Ru₅NiCu₄ (No. 156) / SevenNet-0 (machine-learned potential) / E_f: 0.2 eV per atom